HfWTi2O8 in Cmmm, -1% uniaxial strain along [100] | PBEsol | density of states within about 0.4 eV of the Fermi level 0.493 states/eV per atom | spin polarisation near the Fermi level 20.71 % | largest spin moment on one atom 0.291 μB
CHfN₂Ti₂ in P3m1, No. 156 | PBE | resistivity times mean free path, ρλ (along c) 11.75 10⁻¹⁶ Ω m²